When C1 In1 Ir1 La2 in P4/mmm is calculated with r2SCAN, the quadrupole coupling size (In) is 61.6 MHz, the highest NQR line (In) is 10.3 MHz, the field gradient Vzz (C) is -4.23 ×10²¹ V/m² and the field gradient's asymmetry (C) is 0.00.